Computed values

| formula | space group | method | result |
|---|---|---|---|
| intermetallic Ta6Cr7 | R-3m | r²SCAN | bulk modulus B 243 GPa |
| intermetallic SrZrPt | P4/nmm | r²SCAN | distance between the nearest zirconium and platinum atoms 2.70 angstrom; distance between the nearest strontium and platinum atoms 3.33 angstrom |